DFT results

[DFT (r2SCAN)] orthorhombic SrAg2 (#74) (remark: without LO-TO splitting): top zone-centre optical mode = 135 cm-1
[DFT (r2SCAN)] monoclinic Y15HfO24 (#5): magnetic moment = 0.03 μB per atom
[DFT (r2SCAN)] Bi2MgO6 (P42/mnm): vib. free energy (50 K) = 64 meV per atom, vib. free energy (100 K) = 62 meV per atom, vib. free energy (200 K) = 53 meV per atom, vib. free energy (298 K) = 36 meV per atom, vib. free energy (600 K) = -53 meV per atom, vib. free energy (1000 K) = -226 meV per atom
[DFT (r2SCAN)] half-Heusler TiCoAs, temperature: 300 K: Λ_median of heat-carrying phonons = 52 nm, median speed of heat-carrying phonons = 3.4 km/s, thermal-conductivity-weighted median phonon lifetime = 15 ps
[r2SCAN+rVV10] orthorhombic Ge2TeSe (#26), temperature: 300 K: median speed of heat-carrying phonons along the lowest-κ direction = 1.2 km/s, median heat-carrier lifetime in the least thermally conductive direction = 4.8 ps
[DFT (r2SCAN)] rhombohedral barium orthotellurate (Ba3TeO6) (#148): vib. free energy (50 K) = 52 meV per atom, vib. free energy (100 K) = 49 meV per atom, vib. free energy (200 K) = 35 meV per atom, vib. free energy (298 K) = 12 meV per atom, vib. free energy (600 K) = -96 meV per atom, vib. free energy (1000 K) = -297 meV per atom
[r2SCAN+rVV10] rhombohedral GaSiTe (#166), temperature: 600 K: Λ_median of heat-carrying phonons = 64 nm, median speed of heat-carrying phonons = 2.2 km/s, thermal-conductivity-weighted median phonon lifetime = 35 ps
[DFT (r2SCAN)] chalcopyrite InGaP2 (I-42d): constant-volume specific heat capacity at 298 K = 0.359 kJ/(kg K)
[r2SCAN+U] monoclinic Ca2Co(BO3)2 (#12): upper limit of the phonon spectrum = 1419 cm-1, maximum longitudinal phonon frequency at the Gamma point = 1419 cm-1, phonon band centre = 477 cm-1, θ_D (from mean phonon frequency) = 915 K, largest phonon band gap = 216 cm-1, zero-point vibrational energy = 88.7 meV per atom
[DFT (r2SCAN)] monoclinic strontium molybdate (SrMoO4) (#14): Frohlich constant for electrons = 8.55, average ħω_LO = 40 meV
[r2SCAN+rVV10] monoclinic BaGa2As2 (#14): vib. free energy (50 K) = 25 meV per atom, vib. free energy (100 K) = 20 meV per atom, vib. free energy (200 K) = -3 meV per atom, vib. free energy (298 K) = -38 meV per atom, vib. free energy (600 K) = -187 meV per atom, vib. free energy (1000 K) = -445 meV per atom
[r2SCAN+rVV10] tetragonal Ca2Sb (#139): % change in a per 1% change in cell volume = 0.38, percentage change in lattice constant c for a volume change of 1% = 0.24
[DFT (r2SCAN)] CaWO4 (P2/c): first moment of the normalized calcium partial phonon density of states = 217 cm-1, first moment of the normalized tungsten partial phonon density of states = 192 cm-1, first moment of the normalized oxygen partial phonon density of states = 464 cm-1
[HSE06 + SOC] alpha-NaFeO2-type KBiSe2: n_i at 900 K = 1.6e+17 cm^-3
[DFT (r2SCAN)] cubic HgCd3Te4 (#215): dimensionless Fröhlich hole–LO-phonon coupling strength = 0.83, electron polaron coupling constant α = 0.30
[DFT (r2SCAN)] tetragonal CaCu2F8 (#97) (remark: signs depend on the cell's orientation): linear electrooptic coefficient r41 (ionic term) = -0.84 pm/V